DFT results

With LDA, we obtain for AlGaInP3 in Imm2, #44 (remark: without LO-TO splitting) a highest-frequency Γ mode without LO–TO splitting of 435 cm⁻¹.
With PBEsol, we obtain for γ-CuTi-type AgZr (remark: without LO-TO splitting) a highest-frequency Γ mode without LO–TO splitting of 213 cm⁻¹.
Calculations on rock salt vanadium monocarbide with r2SCAN (remark: without LO-TO splitting) yield a highest-frequency Γ mode without LO–TO splitting of 535 cm⁻¹.
Calculations on ZnNaP in P4/nmm, #129 with PBEsol (remark: without LO-TO splitting) yield a highest-frequency Γ mode without LO–TO splitting of 296 cm⁻¹.